## LuAlSi (space group Cmcm)
DFT-r2SCAN results
remark: not checked against measurements
SF,open/SF,total: 100 %

## orthorhombic CoGe2Y (space group Cmcm, No. 63)
DFT-r2SCAN results
remark: not checked against measurements
SF,open/SF,total: 99 %